Calculated properties

r2SCAN+rVV10 predicts that C$_{2}$TeY$_{2}$(110) in Cmcm has a work function Φ of 3.45 eV.